[r2SCAN+rVV10] C9H14O2 [P21]: NN H–O separation = 0.98 Å, NN C–H separation = 1.09 Å, NN C–O separation = 1.22 Å, distance between nearest carbon atoms = 1.51 Å
[DFT-r2SCAN] BaF3 [P21/m]: hull distance = 6 meV atom⁻¹, cohesive energy E_c = 4.31 eV/atom, theoretical density = 5.23 g/cm³
[DFT-r2SCAN] CrMnPd14 [P4/mmm]: mean atomic volume = 15 Å^3/atom
[DFT-r2SCAN] CCr2Ga [P63/mmc]: number of 3d electrons per chromium atom in filled states = 5.0, chromium 3d band centre (filled states only, Fermi level at zero) = -2.65 eV, number of 4s electrons per gallium atom in filled states = 1.1, gallium 4s band centre (filled states only, Fermi level at zero) = -6.50 eV, number of 4p electrons per gallium atom in filled states = 2.2, gallium 4p band centre (filled states only, Fermi level at zero) = -3.49 eV
[DFT-r2SCAN] La2MgZn6 [P-3m1]: mean atomic volume = 21 Å^3/atom
[DFT-r2SCAN] MgNiP [P4/nmm]: shear modulus G = 62.0 GPa, elastic modulus (E) = 158 GPa, Poisson's coefficient ν = 0.27, theoretical density = 4.51 g/cm³, bulk modulus = 116 GPa, A_U = 0.13
[DFT-r2SCAN] CaCu2P4 [Fddd]: density of states at the Fermi level = 0.13 per eV per atom
[DFT-r2SCAN] AlCu2InS2Se2 [C2]: Al quadrupolar coupling magnitude = 1.19 MHz, max. NQR freq. (Al) = 0.357 MHz, electric field gradient V_zz at Se = 12.9 ×10²¹ V/m², EFG asymmetry parameter η at the Se site = 0.93, electric field gradient V_zz at S = -5.55 ×10²¹ V/m², EFG asymmetry parameter η at the S site = 0.79
[DFT-r2SCAN] LiCmTi2O6 [Pmc21]: hull distance = 7 meV atom⁻¹, cohesive energy E_c = 6.46 eV/atom, theoretical density = 6.62 g/cm³, total magnetization = 0.00 μB per formula unit, heat of formation with spin-orbit effects included = -3.280 eV/atom
[DFT-r2SCAN] Li3Se3Y [R-3]: m_h (∥ ab) = 1.8 m_0, effective hole mass along the crystallographic c axis = 0.33 m_0
[r2SCAN+rVV10] Cs3GaU3S8 [R-3m]: site-projected magnetic moment of Ga = -0.03 μ_B, site-projected magnetic moment of U = 1.94 μ_B
[DFT-r2SCAN] C2Sc3Zn [P63/mmc]: calculated band gap E_g = 0.0 eV